{"compound": "near-interfacial Na_i defect in a SiO2/Si3N4 stack", "system": "within amorphous Si3N4, 4.4 Å off interface 2, attached to 4 N in charge state q = +1, to 4 N in charge state q = -1", "method": "r2SCAN meta-GGA", "remark": "one site in one model; shallow levels aren't counted", "equilibrium charge state for EF = E_VBM of a-Si3N4 [e]": 1, "most stable charge state when EF lies at the CBM of a-Si3N4 [e]": -1}